Calculated properties

Ruddlesden–Popper Cs$_{2}$PbBr$_{4}$ by AFQMC on cohesion (against r2SCAN+rVV10) -> auxiliary-field quantum Monte Carlo correction to the cohesive energy -0.01 eV atom⁻¹